Calculated properties

InSiTe3 (space group P-31m, No. 162), two-dimensional (2D) nanosheet, 2 monolayers by r²SCAN+D4 → harmonic mean of the directional hole effective masses 0.323 m₀
Cs2CdGeTe4 (space group I-42m) by WC → harmonic mean of the directional hole effective masses 0.505 m₀
ZnGeWO6 (space group P-31c, No. 163) by mTASK → harmonic mean of the directional hole effective masses 1.607 m₀
ordered ScSBr0.5I0.5 (space group Pmm2, No. 25) by r²SCAN+rVV10 → harmonic mean of the directional hole effective masses 0.490 m₀
ZnGa2SeTe3 (space group P1, No. 1) by HSE06 hybrid DFT → harmonic mean of the directional hole effective masses 0.275 m₀
Be3HgSe4 (space group P-43m) by r2SCAN meta-GGA → harmonic mean of the directional hole effective masses 0.381 m₀, E_mix (ref. HgSe and BeSe, both F-43m) 89.77 meV per atom
ordered NaBa0.5Sr0.5BO3 (space group Cm, No. 8) by vdW-DF3-opt2 (remark: doubtful) → harmonic mean of the directional hole effective masses 2.262 m₀
Tl2MnGeCl6 (space group R-3) by DFT (PBEsol) (remark: not the ground state) → harmonic mean of the directional hole effective masses 0.457 m₀, largest local magnetic moment (spin contribution) 4.346 μ_B
Ge2SnF8 (space group C2/m, No. 12) by r²SCAN+rVV10 → harmonic mean of the directional hole effective masses 1.911 m₀
InPO4 (space group I-4, No. 82) by r2SCAN meta-GGA (remark: doubtful) → harmonic mean of the directional hole effective masses 4.312 m₀
SnZrO3 (space group R-3), sheet, 3 layers by r²SCAN+rVV10 → harmonic mean of the directional hole effective masses 0.593 m₀
Mg2TaN3 (space group C2/c) by r²SCAN+SOC → harmonic mean of the directional hole effective masses 0.623 m₀
ordered Sn0.5Si0.5O2 (space group F-43m, No. 216) by r2SCAN meta-GGA (remark: doubtful) → harmonic mean of the directional hole effective masses 2.579 m₀
InGaSe3 (space group P2_1/m, No. 11) by rVV10 (remark: doubtful: the gap is so narrow that the bands may be inverted) → harmonic mean of the directional hole effective masses 0.570 m₀
Rb2K2CdP2 (space group R-3m, No. 166) by r2SCAN meta-GGA → harmonic mean of the directional hole effective masses 2.031 m₀
SrTlO2Br (space group P21/m) by LAK (remark: doubtful) → harmonic mean of the directional hole effective masses 3.245 m₀